Zr₄GeAlC₂ (P-6m2) was studied in DFT-PBE, where its average volume per atom equals 17.0 Å³/atom.

SiGe (P6₃mc) (P63mc starting geometry) was studied in GFN1-xTB (tight binding), where its average volume per atom equals 23.1 Å³/atom.

Sr₂HfZrN₄ (C2/m) was studied in revPBE, where its average volume per atom equals 14.9 Å³/atom.

Within GFN1-xTB (tight binding), GaAlP₂ (Pmm2) is found to have an average volume per atom of 21.9 Å³/atom.